DFT results

With r²SCAN, we obtain for Y3AuZn2 intermetallic (P4/mmm, No. 123) an Y–Zn nearest-neighbor distance of 3.06 Å and an Y–Au nearest-neighbor distance of 3.10 Å.

With r²SCAN, we obtain for MgZnGa4 intermetallic (Pmmm, No. 47) a Zn–Ga nearest-neighbor distance of 2.71 Å, a Ga–Ga nearest-neighbor distance of 2.73 Å and a Mg–Ga nearest-neighbor distance of 2.94 Å.